Simulation summary

* periclase (magnesium oxide), nitrogen atom occupying an oxygen lattice site (N_O), q = +1, spin state 2S = 2: r2SCAN distance from N to Mg (the 6 nearest Mg) 2.20 Å, stretching force constant between N and Mg (the 6 nearest Mg) 2.1 eV/Å²